{"compound": "MgZnPt3Si", "space_group": "R3m", "method": "rev-vdW-DF2", "remark": "doubtful: it includes the strain energy of another functional's geometry", "mixing energy relative to Mg₂Pt₃Si and Zn₂Pt₃Si in the R3̄m structure [meV/atom]": -13.20}
{"compound": "MgPt₆Si₂Zn₃", "space_group": "R3m", "method": "rev-vdW-DF2", "remark": "doubtful: it includes the strain energy of another functional's geometry", "mixing energy relative to Mg₂Pt₃Si and Zn₂Pt₃Si in the R3̄m structure [meV/atom]": -5.580}